Simulation summary

formula	symmetry	theory	ΔHf [eV/atom]
InGa5P3As3	Pm	MACE-MPA-0 (machine-learned potential)	-0.36